When the reaction Si(OH)(OtBu)3 → Si(OtBu)3* + OH* (Si(OH)(OtBu)3 = tris(tert-butoxy)(hydroxy)silane) on clean (111) surface of copper (1.48 nm² cell) is calculated with r²SCAN+rVV10, the atoms-in-molecules (AIM) charge of the reacting Cu atom at the transition state is -0.11 e, the atoms-in-molecules (AIM) charge of the reacting Si atom at the transition state is 2.82 e and the atoms-in-molecules (AIM) charge of the reacting O atom at the transition state is -1.33 e.